Q: What does DFT (PBEsol) give for a Sb_{Si} center in ordered Sn0.25Si0.25Ge0.5 (Amm2, orthorhombic) (1 out of 8)?
A: The calculated energy gap between occupied and unoccupied states is 0.000 eV.

Task: estimate the DFT (PBEsol) result for a neutral V_{B} center (next to 4 P) in AlB3P3As (Pm, monoclinic) (32-atom simulation cell).
Answer: calculated energy gap between occupied and unoccupied states 0.000 eV

Q: What does optB86b-vdW give for ordered HfS1.2Se0.4Te0.4 (Cm, monoclinic)?
A: The calculated energy gap between occupied and unoccupied states is 0.053 eV.

Task: estimate the DFT-LDA result for a Bi_{Sn} center (site 1 of 3) in ordered Sn0.1875Si0.3125Ge0.5 (Pm, monoclinic) (1 out of 6).
Answer: calculated energy gap between occupied and unoccupied states 0.000 eV

Q: What does rVV10 give for a neutral Nb-on-Te antisite (4-fold site) in NbCoTe2 (P3m1) (36-atom cell)?
A: The calculated energy gap between occupied and unoccupied states is 0.000 eV.

Q: What does HSE06 hybrid DFT give for a W_{V} center in Bi4V2O11 (P-1, triclinic) (1 out of 4)?
A: The calculated energy gap between occupied and unoccupied states is 2.439 eV and the total spin magnetic moment of the cell is 1 Bohr magnetons.

Task: estimate the HSE06 hybrid DFT result for a Cu_{Zn} center in Sr3ZnPtO6 (R-3c, rhombohedral) (1 out of 4).
Answer: calculated energy gap between occupied and unoccupied states 3.184 eV, total spin magnetic moment of the cell 1 Bohr magnetons and maximum local spin moment 0.714 Bohr magnetons

Task: estimate the DFT-LDA result for In2Ga5As6Sb (R3m, rhombohedral).
Answer: calculated energy gap between occupied and unoccupied states 0.000 eV

Task: estimate the HSE12s result for P substituting for N in NiCN2 (Cmcm) (1 in 16).
Answer: calculated energy gap between occupied and unoccupied states 2.395 eV and maximum local spin moment 1.699 Bohr magnetons

Q: What does r2SCAN meta-GGA give for a Se_{Sb} center (site 3 of 5) in In2Ga4AsSb5 (P3m1, trigonal) (1 out of 15)?
A: The calculated energy gap between occupied and unoccupied states is 0.000 eV.

Task: estimate the HSE06 hybrid DFT result for a Ge_{In} center (site 2 of 2) in ordered In0.75Al0.25As0.5Sb0.5 (Amm2, orthorhombic) (1 out of 12).
Answer: calculated energy gap between occupied and unoccupied states 0.000 eV

Q: What does B3PW91 give for a Se_{O} center (site 2 of 4) in pseudolyonsite (Cu3V2O8) (1 out of 16) (remark: not the ground state)?
A: The calculated energy gap between occupied and unoccupied states is 1.986 eV, the total spin magnetic moment of the cell is 5.996 Bohr magnetons and the maximum local spin moment is 0.706 Bohr magnetons.